Crystal & Symmetry & Case & Theory & Remark & Result \\
\hline
Al(CH3)2Cl* on Al/Rh-terminated RhAl(110) precovered with 7.9 CH3/nm² & - & 1.01 nm² surface supercell & r²SCAN+rVV10//rev-vdW-DF2 & the same calculation in rev-vdW-DF2 missed its lab check on clean surfaces; it binds differently on the clean surface & ΔE_ads relative to the clean surface (positive = weaker adsorption) 1.13 eV \\
TiAlN2 & I41/amd & interstitial Br, most stable site, Br takes a site of N and pushes that atom out, Br next to 3 Al and 3 Ti and 8 N, host N displaced off the lattice sites & r²SCAN & rough, from a coarse k-mesh & Ω_rel 26.9 Å³ \\
beryllium monoxide & P6_3mc & hexagonal wurtzite, shear plane (0001), shear direction [1-100], cell otherwise free to deform & HSE06 on r²SCAN geometries & on a coarse k-mesh that may miss the band edges & Eg at the highest stress reached with r2SCAN 8.33 eV \\
H-covered InN(000-1) surface & - & reaction SiH2(g) + H* → SiH3* (insertion in a surface bond) at a surface N atom, θ(H) = 3/4, in-plane cell area 1.30 nm² & r²SCAN+rVV10 & - & transition-state interatomic distance of the Si–N bond made in the reaction 1.98 Å; transition-state interatomic distance of the Si–H bond made in the reaction 1.59 Å; TS bond length of the N–H bond that is cleaved 1.30 Å; lower-bound estimate of the transition structure's imaginary frequency 1336 cm-1 \\